Relaxed structures from a DFT study of N on O's site next to a vacancy of O in In2O3 (Ia-3)

They can include metastable forms and reference structures, such as a clean host or a free molecule. Learned potentials proposed many of the starting structures, and made any amorphous part.

A periodic cell (In64NO94, charge +1), relaxed in HSE06:
159
Lattice="0 -10.157 -10.157 0 -10.157 10.157 -10.157 0 10.157" pbc="T T T"
In -2.177 -10.164 -7.602
In -0.003 -7.618 -7.275
O -0.995 -11.593 -6.45
O -1.425 -8.812 -6.056
In -2.537 -12.364 -5.067
In -0.025 -10.166 -5.118
O -1.396 -13.881 -4.093
O -3.66 -8.809 -4.115
O -4.113 -11.575 -3.749
O -1.34 -11.124 -3.664
O -0.962 -6.505 -3.734
In -2.185 -15.218 -2.545
In -2.875 -10.151 -2.545
In -2.153 -5.107 -2.545
In -5.075 -12.689 -2.2
In 0 -7.597 -2.176
O -3.727 -14.255 -1.428
O -6.422 -11.12 -1.423
O -1.336 -9.186 -1.424
O -0.958 -13.813 -1.329
O -4.11 -8.722 -1.342
O -0.979 -3.641 -1.341
O -1.414 -16.579 -0.976
O -3.657 -11.491 -0.979
O -1.412 -6.42 -0.956
In -5.07 -15.22 -0.005
In -0.01 -15.249 0.01
In -2.533 -13.032 -0.007
In -7.617 -12.347 -0.006
In -5.076 -10.153 -0.004
In -2.522 -7.976 0.008
In -5.077 -5.092 0.028
In -2.543 -2.898 0.017
O -1.466 -1.331 0.93
O -3.66 -16.572 0.969
O -1.412 -11.512 0.974
O -6.496 -8.807 0.987
O -3.65 -6.429 0.985
O -0.964 -18.901 1.341
O -4.102 -13.809 1.34
O -6.056 -11.571 1.341
O -0.947 -8.763 1.338
O -4.12 -3.656 1.347
O -1.343 -14.272 1.429
O -8.831 -11.128 1.418
O -3.732 -9.19 1.425
O -6.42 -6.05 1.425
O -1.353 -4.104 1.425
In -0.025 -12.714 2.23
In -5.072 -7.631 2.208
In -0.005 -2.543 2.18
In -2.88 -15.229 2.541
In -7.281 -10.163 2.538
In -2.184 -10.161 2.532
In -2.881 -5.089 2.554
In -5.073 -12.693 2.875
In -0.007 -7.619 2.881
In -5.083 -2.551 2.881
O -6.426 -14.268 3.641
O -8.814 -9.18 3.642
O -3.75 -0.981 3.634
O -4.102 -16.654 3.734
O -1.345 -16.209 3.663
O -9.202 -13.826 3.713
O -3.731 -11.124 3.67
O -4.114 -6.512 3.747
O -1.349 -6.057 3.664
O -6.419 -4.116 3.661
O -0.978 -11.577 3.752
O -6.057 -8.741 3.777
O -3.66 -13.891 4.106
O -6.486 -11.506 4.099
O -1.435 -8.816 4.116
O -8.738 -6.424 4.115
O -3.656 -3.744 4.113
In -5.085 -15.256 5.049
In -7.634 -13.045 5.036
In -2.537 -17.43 5.082
In -2.527 -12.357 5.065
In -5.087 -10.176 5.084
In -0.008 -10.151 5.086
In -7.627 -7.964 5.071
In -2.544 -7.281 5.092
In -10.155 -5.078 5.083
In -5.076 -5.092 5.089
In -0.004 -5.077 5.077
In -7.619 -2.882 5.072
O -8.767 -11.496 5.92
O -6.496 -16.587 6.05
O -1.421 -13.892 6.054
O -3.692 -8.824 6.076
O -6.496 -6.47 6.064
O -6.043 -13.841 6.39
O -4.109 -11.602 6.436
O -9.211 -8.698 6.382
O -0.973 -6.499 6.425
O -6.048 -3.668 6.417
O -6.421 -19.344 6.487
O -3.731 -16.193 6.498
O -8.792 -14.266 6.474
O -1.361 -11.129 6.514
O -3.734 -6.063 6.514
O -8.811 -4.103 6.498
O -6.416 -9.3 6.628
In -5.074 -17.768 7.273
In -10.096 -12.679 7.306
In -5.085 -7.627 7.303
In -8.101 -10.112 7.536
In -7.283 -15.232 7.602
In -2.901 -10.156 7.622
In -7.271 -5.07 7.618
In -4.917 -12.899 7.869
In -10.155 -17.77 7.96
O -8.805 -16.191 8.741
O -1.37 -9.188 8.741
O -8.812 -6.009 8.735
O -6.052 -16.608 8.813
O -3.677 -14.333 8.769
N -8.962 -11.554 8.787
O -6.04 -6.489 8.818
O -9.185 -1.412 8.807
O -4.128 -8.775 8.86
O -6.422 -13.764 9.141
O -8.74 -18.961 9.183
O -3.841 -11.534 9.175
O -8.737 -8.739 9.186
O -6.491 -3.725 9.183
In -10.109 -10.197 10.129
In 0 -10.155 10.147
In -7.621 -17.43 10.162
In -7.698 -12.435 10.227
In -2.512 -7.936 10.174
In -7.616 -7.247 10.154
In -10.154 -5.067 10.159
In -4.957 -10.116 10.317
O -6.483 -8.833 11.108
O -8.738 -3.727 11.118
O -8.74 -13.957 11.17
O -6.068 -11.578 11.38
O -9.187 -16.676 11.502
O -9.19 -6.491 11.504
O -3.697 -9.133 11.65
O -6.425 -6.049 11.574
O -8.831 -11.165 11.674
In -5.095 -7.58 12.368
In -7.962 -15.263 12.723
In -7.301 -10.146 12.699
In -7.976 -5.08 12.692
O -8.823 -9.173 13.828
O -9.189 -13.823 13.906
O -6.06 -8.736 13.877
O -6.498 -11.509 14.212
O -8.74 -6.421 14.267
In -5.076 -10.154 15.222
In -7.627 -7.96 15.239
O -8.735 -11.497 16.196
O -9.191 -8.738 16.587
In -10.152 -12.694 17.43
In -7.958 -10.154 17.77

A periodic cell (In64NO94, charge +2, net moment 1 μB), relaxed in HSE06:
159
Lattice="0 -10.157 -10.157 0 -10.157 10.157 -10.157 0 10.157" pbc="T T T"
In -2.205 -10.16 -7.626
In -0.008 -7.639 -7.248
O -0.964 -11.585 -6.408
O -1.432 -8.803 -6.058
In -2.551 -12.335 -5.069
In -0.003 -10.124 -5.093
In 0 -5.068 -5.068
O -3.662 -8.804 -4.119
O -1.435 -13.89 -3.886
O -0.977 -6.5 -3.753
O -4.098 -11.56 -3.725
O -1.345 -11.102 -3.704
In -2.29 -15.361 -2.585
In -2.887 -10.126 -2.554
In -2.197 -5.074 -2.538
In -5.076 -12.672 -2.206
In -0.01 -7.617 -2.208
O -3.55 -14.204 -1.371
O -6.429 -11.128 -1.418
O -1.349 -9.182 -1.435
O -4.112 -8.725 -1.348
O -0.966 -3.657 -1.338
O -1.404 -16.463 -0.979
O -3.682 -11.474 -0.968
O -1.411 -6.423 -0.981
In -7.606 -12.352 0.004
In -0.033 -10.179 -0.001
In -5.097 -10.13 -0.004
In -2.537 -7.956 -0.005
In -5.06 -5.079 0.007
In -2.537 -2.877 0
In -2.732 -12.941 0.175
O -3.65 -16.58 0.952
O -1.464 -11.517 1.012
O -6.495 -8.818 0.976
O -3.642 -6.417 0.972
O -1.423 -1.33 0.967
O -0.984 -18.874 1.336
O -1.373 -14.254 1.251
O -0.966 -8.754 1.332
O -4.176 -13.852 1.395
O -6.037 -11.58 1.351
O -8.812 -11.126 1.422
O -3.731 -9.182 1.418
O -6.407 -6.05 1.426
O -1.33 -4.101 1.421
O -4.094 -3.653 1.362
In -5.064 -7.616 2.192
In -2.898 -15.255 2.54
In -7.272 -10.159 2.537
In -2.867 -5.069 2.538
In -2.206 -10.144 2.559
In -5.113 -12.694 2.926
In -5.067 -2.531 2.885
O -1.333 -16.176 3.617
O -4.11 -16.662 3.725
O -6.435 -14.274 3.668
O -0.982 -11.59 3.743
O -3.742 -11.138 3.657
O -8.809 -9.19 3.663
O -6.043 -8.737 3.724
O -4.103 -6.49 3.728
O -1.338 -6.044 3.673
O -6.407 -4.095 3.666
O -3.735 -0.969 3.659
O -9.206 -13.811 3.76
O -3.657 -13.897 4.105
O -6.521 -11.495 4.126
O -1.414 -8.818 4.094
O -8.746 -6.417 4.116
O -3.616 -3.738 4.144
In -7.601 -7.94 5.049
In -2.554 -7.303 5.037
In -2.548 -17.418 5.074
In -5.082 -15.243 5.082
In -7.607 -13.053 5.078
In -2.543 -12.358 5.092
In -5.061 -10.155 5.063
In 0 -10.165 5.081
In -5.089 -5.075 5.062
In -7.614 -2.874 5.091
O -3.648 -8.818 6.044
O -6.505 -6.413 6.042
O -6.511 -16.576 6.054
O -1.417 -13.889 6.058
O -8.691 -11.458 6.113
O -6.061 -13.816 6.429
O -4.118 -11.577 6.425
O -9.17 -8.713 6.406
O -0.997 -6.522 6.413
O -6.028 -3.658 6.432
O -6.423 -19.344 6.499
O -3.739 -16.2 6.497
O -8.825 -14.278 6.481
O -1.347 -11.12 6.513
O -6.389 -9.16 6.466
O -3.783 -6.08 6.477
O -8.802 -4.102 6.511
In -10.124 -12.653 7.142
In -5.084 -17.77 7.267
In 0.001 -12.691 7.284
In -5.087 -7.628 7.266
In -7.268 -15.23 7.628
In -2.887 -10.154 7.62
In -7.891 -10.064 7.572
In -7.267 -5.082 7.615
In -10.137 -17.771 7.948
In -5.085 -12.7 7.963
O -3.73 -14.258 8.742
O -6.513 -11.142 8.728
O -1.354 -9.124 8.739
O -8.799 -6.082 8.736
O -6.056 -16.655 8.813
O -8.836 -16.171 8.759
O -4.122 -8.74 8.811
O -6.037 -6.499 8.808
O -9.186 -1.409 8.822
N -9.458 -11.935 8.983
O -8.736 -18.952 9.178
O -6.482 -13.904 9.2
O -3.691 -11.495 9.188
O -8.735 -8.887 9.158
O -6.429 -3.734 9.186
In -7.576 -17.45 10.149
In -10.153 -20.3 10.16
In -7.63 -12.413 10.182
In -5.105 -10.167 10.157
In -2.555 -7.969 10.158
In -7.627 -7.294 10.156
In -10.153 -5.08 10.153
In -5.086 -5.108 10.161
In -10.103 -15.393 10.309
O -6.519 -8.828 11.12
O -8.717 -3.74 11.127
O -8.762 -13.965 11.169
O -9.127 -16.749 11.544
O -6.067 -11.596 11.492
O -9.187 -6.51 11.491
O -8.832 -11.157 11.596
O -3.751 -9.19 11.573
O -6.423 -6.068 11.577
In -10.153 -2.537 12.35
In -10.154 -12.7 12.37
In -5.091 -7.634 12.353
In -7.926 -15.259 12.741
In -7.288 -10.173 12.698
In -7.964 -5.087 12.693
In -10.147 -7.632 13.029
O -8.818 -9.195 13.816
O -9.183 -13.819 13.898
O -6.059 -8.743 13.885
O -6.493 -11.505 14.266
O -8.735 -6.431 14.256
In -5.084 -10.148 15.231
In -7.615 -7.968 15.231
In -10.145 -5.114 15.239
O -8.739 -11.499 16.211
O -9.187 -8.731 16.573
In -7.963 -10.157 17.771

A periodic cell (In64NO94, charge +3), relaxed in HSE06:
159
Lattice="0 -10.157 -10.157 0 -10.157 10.157 -10.157 0 10.157" pbc="T T T"
In -2.214 -10.153 -7.639
In -0.017 -7.597 -7.281
O -0.972 -11.585 -6.419
O -1.44 -8.803 -6.075
In -2.544 -12.351 -5.093
In -0.008 -10.114 -5.114
In -5.053 -10.156 -5.047
O -3.657 -8.807 -4.112
O -1.433 -13.91 -3.988
O -4.083 -11.585 -3.723
O -1.33 -11.111 -3.697
O -0.986 -6.51 -3.729
In -2.262 -15.335 -2.615
In -2.908 -10.147 -2.569
In -2.205 -5.075 -2.526
In -5.046 -12.692 -2.178
In -0.005 -7.611 -2.212
O -1.395 -9.144 -1.497
O -3.555 -14.215 -1.396
O -6.4 -11.137 -1.421
O -4.119 -8.734 -1.342
O -0.974 -3.655 -1.322
O -1.392 -16.43 -0.998
O -0.415 -13.179 -0.969
O -1.415 -6.423 -0.968
O -3.614 -11.472 -0.939
In -0.208 -10.195 -0.144
In -5.062 -15.245 0.004
In -7.604 -12.354 0.004
In -5.085 -10.141 0.007
In -2.571 -7.933 -0.01
In -5.064 -5.092 0.001
In -0.007 -5.079 0.001
In -2.55 -2.866 0.007
In -2.566 -12.978 0.088
O -3.649 -16.586 0.951
O -6.501 -8.805 0.972
O -3.655 -6.4 0.977
O -1.428 -1.319 0.957
O -1.36 -11.534 1.132
O -0.99 -18.859 1.325
O -6.041 -11.573 1.345
O -0.958 -8.79 1.284
O -4.149 -3.612 1.348
O -1.393 -14.333 1.367
O -4.112 -13.823 1.355
O -8.816 -11.128 1.419
O -3.721 -9.172 1.426
O -6.42 -6.031 1.43
O -1.356 -4.092 1.424
In -5.081 -7.611 2.194
In 0 -2.536 2.184
In -0.185 -12.909 2.366
In -7.278 -10.157 2.532
In -2.882 -5.062 2.542
In -2.917 -15.267 2.557
In -2.206 -10.144 2.576
In -5.085 -12.695 2.889
In -5.105 -2.547 2.896
O -6.422 -14.279 3.645
O -8.819 -9.171 3.644
O -1.338 -6.068 3.64
O -3.759 -0.972 3.636
O -4.111 -16.665 3.729
O -1.34 -16.179 3.662
O -9.196 -13.834 3.735
O -3.725 -11.14 3.666
O -6.046 -8.738 3.723
O -4.106 -6.493 3.726
O -6.426 -4.088 3.696
O -0.974 -11.613 3.796
O -3.657 -13.893 4.11
O -6.502 -11.499 4.107
O -1.376 -8.828 4.081
O -8.747 -6.423 4.116
O -3.641 -3.739 4.123
In -7.595 -13.051 5.049
In -7.6 -7.942 5.041
In -2.543 -7.307 5.028
In -2.542 -17.422 5.077
In -5.075 -15.238 5.076
In -2.558 -12.367 5.129
In -5.06 -10.155 5.054
In -10.15 -5.102 5.145
In -5.085 -5.082 5.074
In -7.604 -2.885 5.144
O -6.501 -16.576 6.043
O -3.637 -8.821 6.03
O -6.505 -6.416 6.046
O -1.419 -13.895 6.081
O -8.683 -11.456 6.082
O -6.055 -13.817 6.413
O -4.117 -11.568 6.436
O -9.169 -8.711 6.408
O -0.978 -6.529 6.392
O -6.417 -19.343 6.502
O -3.739 -16.204 6.499
O -8.816 -14.273 6.456
O -1.345 -11.122 6.534
O -6.381 -9.163 6.466
O -3.766 -6.084 6.469
O -6.015 -3.664 6.451
O -8.8 -4.112 6.563
In -10.12 -12.664 7.087
In -5.077 -17.768 7.278
In 0 -12.694 7.306
In -5.078 -7.621 7.258
In -7.897 -10.075 7.538
In -7.264 -15.254 7.586
In -2.889 -10.142 7.624
In -7.254 -5.093 7.637
In -10.135 -17.752 7.945
In -5.072 -12.715 7.941
O -8.814 -16.151 8.745
O -3.735 -14.255 8.748
O -6.54 -11.17 8.72
O -1.354 -9.112 8.73
O -8.798 -6.121 8.742
O -6.054 -16.662 8.813
O -4.129 -8.741 8.806
O -6.033 -6.51 8.819
O -9.175 -1.399 8.825
N -9.561 -12.023 9.132
O -8.74 -18.936 9.163
O -6.484 -13.946 9.163
O -3.736 -11.495 9.206
O -8.761 -8.982 9.189
O -6.43 -3.74 9.199
In -7.636 -12.508 10.069
In -5.139 -10.155 10.129
In -2.541 -7.944 10.14
In -10.152 -20.292 10.156
In -7.601 -17.424 10.159
In -10.087 -15.219 10.201
In -7.633 -7.305 10.152
O -6.531 -8.838 11.132
O -8.728 -3.747 11.116
O -8.756 -13.79 11.329
O -9.164 -16.625 11.511
O -6.334 -11.591 11.517
O -9.187 -6.517 11.481
O -3.782 -9.205 11.558
O -6.418 -6.077 11.566
In -5.067 -7.608 12.338
In -7.956 -5.093 12.678
In -7.933 -15.251 12.763
In -7.138 -10.098 12.795
In -10.147 -7.651 12.992
O -8.833 -9.33 13.674
O -6.023 -8.696 13.926
O -9.192 -13.841 13.991
O -8.736 -6.488 14.232
O -6.47 -11.499 14.304
In -10.147 -5.124 15.207
In -10.149 -10.183 15.255
In -7.608 -7.959 15.251
O -8.728 -11.501 16.226
O -9.174 -8.731 16.537
In -7.947 -10.158 17.783

A periodic cell (In64NO94, charge +4, net moment 1 μB), relaxed in HSE06:
159
Lattice="0 -10.157 -10.157 0 -10.157 10.157 -10.157 0 10.157" pbc="T T T"
In -2.193 -10.146 -7.63
In -0.027 -7.605 -7.276
O -0.956 -11.577 -6.394
O -1.438 -8.786 -6.073
In -2.572 -12.323 -5.088
In -0.017 -10.094 -5.103
O -3.656 -8.809 -4.109
O -1.483 -13.92 -3.971
O -0.985 -6.508 -3.758
O -4.097 -11.564 -3.729
O -1.338 -11.096 -3.691
In -0.019 -12.682 -3.172
In -2.302 -15.353 -2.611
In -2.905 -10.135 -2.542
In -2.193 -5.082 -2.543
In -5.075 -12.676 -2.2
In -0.036 -7.629 -2.207
O -3.533 -14.195 -1.374
O -6.426 -11.135 -1.414
O -1.343 -9.228 -1.404
O -4.114 -8.724 -1.342
O -0.958 -3.676 -1.349
O -0.084 -12.5 -1.052
O -1.441 -16.479 -1.014
O -3.685 -11.466 -0.964
O -1.418 -6.442 -0.982
In -0.025 -15.366 0.018
In -7.609 -12.365 0.006
In -5.116 -10.13 0.001
In -2.572 -7.945 -0.005
In -5.028 -5.097 0.004
In -2.53 -2.874 0.001
In -2.688 -12.915 0.146
In -0.099 -10.099 0.109
O -3.633 -16.56 0.957
O -6.52 -8.803 0.984
O -3.652 -6.414 0.985
O -1.429 -1.319 0.972
O -1.514 -11.427 1.076
O -0.951 -18.839 1.318
O -1.315 -14.192 1.297
O -4.138 -13.828 1.384
O -6.048 -11.577 1.357
O -8.821 -11.138 1.422
O -3.763 -9.17 1.424
O -1.019 -8.694 1.375
O -6.419 -6.046 1.429
O -1.33 -4.098 1.418
O -4.098 -3.648 1.357
In -5.073 -7.623 2.205
In -0.136 -12.62 2.27
In -2.903 -15.233 2.547
In -7.289 -10.165 2.537
In -2.866 -5.068 2.539
In -2.275 -10.086 2.619
In -7.839 -5.25 2.727
In -5.117 -12.693 2.918
In -5.036 -2.531 2.898
O -1.335 -16.159 3.614
O -4.106 -16.655 3.729
O -6.431 -14.275 3.675
O -3.766 -11.137 3.68
O -8.823 -9.168 3.655
O -6.059 -8.74 3.732
O -4.11 -6.488 3.731
O -1.343 -6.049 3.666
O -6.393 -4.097 3.686
O -3.731 -0.953 3.652
O -9.202 -13.812 3.777
O -1.016 -11.57 3.804
O -3.669 -13.89 4.116
O -6.542 -11.494 4.14
O -1.412 -8.811 4.122
O -3.627 -3.734 4.132
O -8.776 -6.452 4.159
In -2.564 -7.302 5.043
In -5.079 -20.298 5.075
In -2.56 -17.418 5.076
In -5.087 -15.248 5.088
In -0.029 -15.228 5.07
In -7.598 -13.06 5.085
In -2.576 -12.359 5.126
In -5.076 -10.158 5.072
In -0.01 -10.158 5.106
In -7.598 -7.962 5.065
In -5.071 -5.072 5.082
In -7.591 -2.862 5.08
O -1.407 -13.892 6.038
O -3.657 -8.822 6.047
O -6.51 -6.414 6.03
O -6.516 -16.582 6.056
O -8.69 -11.464 6.188
O -4.138 -11.577 6.442
O -9.178 -8.713 6.417
O -0.997 -6.527 6.408
O -8.8 -4.114 6.417
O -6.031 -3.656 6.435
O -6.421 -19.351 6.495
O -3.744 -16.199 6.501
O -8.847 -14.279 6.501
O -6.083 -13.831 6.462
O -1.356 -11.13 6.535
O -6.383 -9.155 6.481
O -3.79 -6.086 6.478
In -5.085 -17.772 7.268
In -5.084 -7.621 7.271
In -7.277 -15.257 7.632
In -2.892 -10.151 7.625
In -7.888 -10.029 7.561
In -7.275 -5.09 7.6
In -10.145 -17.807 7.925
In -5.069 -12.725 7.962
O -8.822 -16.249 8.73
O -3.72 -14.256 8.738
O -6.569 -11.163 8.731
O -1.359 -9.133 8.743
O -8.801 -6.121 8.718
O -6.043 -16.653 8.821
O -4.123 -8.736 8.815
O -6.042 -6.503 8.809
O -9.179 -1.427 8.811
O -8.74 -18.973 9.182
O -3.721 -11.498 9.197
O -8.774 -8.984 9.198
O -6.435 -3.746 9.18
O -6.479 -13.935 9.264
N -9.372 -13.367 9.677
In -7.588 -17.448 10.13
In -7.469 -12.362 10.203
In -5.072 -10.132 10.165
In -2.551 -7.957 10.157
In -7.621 -7.292 10.156
In -10.154 -5.091 10.156
In -5.073 -5.097 10.158
In -10.149 -0.001 10.152
O -6.528 -8.841 11.111
O -8.719 -3.753 11.133
O -9.137 -16.525 11.542
O -6.04 -11.567 11.519
O -8.851 -11.264 11.489
O -9.177 -6.522 11.482
O -3.738 -9.167 11.58
O -6.411 -6.069 11.574
In -5.084 -7.616 12.359
In -10.151 -2.541 12.358
In -7.283 -10.161 12.703
In -7.954 -5.088 12.69
In -10.147 -7.613 13.043
O -9.12 -13.848 13.641
O -8.836 -9.231 13.775
O -6.061 -8.74 13.88
O -6.487 -11.505 14.246
O -8.728 -6.443 14.251
In -7.609 -7.977 15.227
In -10.148 -5.136 15.223
O -8.742 -11.516 16.192
O -9.174 -8.748 16.559
In -10.156 -12.698 17.434
In -7.954 -10.173 17.772

A periodic cell (In64NO94, charge +2, net moment 1 μB), relaxed in HSE06:
159
Lattice="0 -10.157 -10.157 0 -10.157 10.157 -10.157 0 10.157" pbc="T T T"
In -2.214 -10.154 -7.64
In -0.017 -7.599 -7.282
O -0.972 -11.585 -6.423
O -1.439 -8.805 -6.076
In -2.547 -12.348 -5.094
In -5.063 -10.156 -5.059
In -0.006 -10.115 -5.119
O -3.659 -8.81 -4.115
O -1.434 -13.905 -3.987
O -4.086 -11.582 -3.726
O -1.332 -11.107 -3.705
O -0.986 -6.513 -3.73
In -2.261 -15.33 -2.611
In -2.903 -10.147 -2.567
In -2.206 -5.079 -2.528
In -5.047 -12.689 -2.181
In -0.005 -7.618 -2.211
O -1.383 -9.159 -1.482
O -3.557 -14.215 -1.394
O -6.403 -11.135 -1.422
O -4.115 -8.733 -1.344
O -0.974 -3.658 -1.325
O -1.394 -16.429 -0.993
O -0.439 -13.199 -0.965
O -1.415 -6.426 -0.972
O -3.621 -11.474 -0.944
In -0.174 -10.198 -0.114
In -5.061 -15.244 0.005
In -7.604 -12.353 0.002
In -5.084 -10.142 0.004
In -2.564 -7.94 -0.008
In -5.066 -5.091 -0.001
In -0.005 -5.082 -0.002
In -2.549 -2.869 0.004
In -2.564 -12.976 0.091
O -3.649 -16.584 0.954
O -6.501 -8.808 0.969
O -3.653 -6.403 0.973
O -1.428 -1.321 0.954
O -1.38 -11.523 1.13
O -0.988 -18.862 1.325
O -6.042 -11.574 1.343
O -0.962 -8.777 1.295
O -4.14 -3.622 1.346
O -1.384 -14.32 1.386
O -4.114 -13.823 1.355
O -8.816 -11.127 1.418
O -3.726 -9.173 1.426
O -6.418 -6.036 1.429
O -1.352 -4.094 1.421
In -5.079 -7.612 2.191
In 0.001 -2.536 2.181
In -0.151 -12.871 2.35
In -7.277 -10.156 2.529
In -2.882 -5.063 2.538
In -2.913 -15.264 2.558
In -2.208 -10.14 2.58
In -5.084 -12.695 2.887
In -5.103 -2.543 2.888
O -6.422 -14.277 3.642
O -8.817 -9.171 3.639
O -1.34 -6.06 3.643
O -3.756 -0.973 3.636
O -4.115 -16.668 3.729
O -1.342 -16.186 3.665
O -9.196 -13.826 3.734
O -3.73 -11.14 3.665
O -6.046 -8.737 3.721
O -4.108 -6.492 3.725
O -6.422 -4.091 3.691
O -0.977 -11.606 3.801
O -3.659 -13.895 4.111
O -6.502 -11.498 4.104
O -1.389 -8.823 4.088
O -8.748 -6.424 4.115
O -3.64 -3.739 4.121
In -7.595 -13.05 5.047
In -7.6 -7.94 5.039
In -2.547 -7.302 5.031
In -2.544 -17.426 5.076
In -5.078 -15.242 5.073
In -2.557 -12.368 5.126
In -5.059 -10.154 5.053
In 0.001 -10.176 5.105
In -10.152 -5.1 5.14
In -5.086 -5.078 5.072
In -7.607 -2.881 5.136
O -6.505 -16.58 6.04
O -3.64 -8.819 6.034
O -6.505 -6.414 6.044
O -1.421 -13.897 6.08
O -8.681 -11.452 6.072
O -6.057 -13.819 6.411
O -4.119 -11.569 6.433
O -9.169 -8.709 6.4
O -0.981 -6.524 6.394
O -6.018 -3.662 6.449
O -6.419 -19.344 6.499
O -3.741 -16.206 6.498
O -8.817 -14.27 6.455
O -1.348 -11.125 6.54
O -6.38 -9.159 6.461
O -3.767 -6.079 6.471
O -8.802 -4.111 6.56
In -10.12 -12.658 7.086
In -5.08 -17.772 7.274
In 0 -12.695 7.305
In -5.078 -7.619 7.26
In -7.894 -10.074 7.532
In -7.268 -15.253 7.588
In -2.891 -10.143 7.626
In -7.255 -5.09 7.634
In -10.137 -17.749 7.949
In -5.078 -12.714 7.942
O -8.817 -16.154 8.745
O -3.737 -14.257 8.743
O -6.541 -11.17 8.713
O -1.354 -9.11 8.731
O -8.798 -6.118 8.739
O -6.056 -16.664 8.811
O -4.129 -8.74 8.807
O -6.031 -6.504 8.816
O -9.177 -1.401 8.827
N -9.578 -12.047 9.12
O -8.739 -18.94 9.169
O -6.489 -13.943 9.164
O -3.729 -11.497 9.2
O -8.755 -8.971 9.175
O -6.431 -3.738 9.197
In -7.64 -12.495 10.082
In -5.135 -10.161 10.135
In -2.543 -7.942 10.142
In -7.631 -7.305 10.15
In -10.153 -20.292 10.155
In -7.602 -17.425 10.159
In -10.089 -15.217 10.209
O -6.53 -8.837 11.125
O -8.727 -3.745 11.113
O -8.746 -13.813 11.32
O -9.164 -16.636 11.511
O -6.285 -11.594 11.505
O -9.187 -6.515 11.48
O -3.774 -9.201 11.557
O -6.418 -6.074 11.565
In -5.074 -7.616 12.339
In -7.956 -5.091 12.677
In -7.933 -15.253 12.761
In -7.188 -10.117 12.769
In -10.151 -7.642 12.999
O -8.835 -9.293 13.717
O -6.038 -8.716 13.908
O -9.192 -13.842 13.988
O -8.737 -6.471 14.234
O -6.478 -11.502 14.295
In -7.615 -7.965 15.241
In -10.148 -5.118 15.209
O -8.731 -11.499 16.229
O -9.178 -8.727 16.55
In -7.949 -10.155 17.783
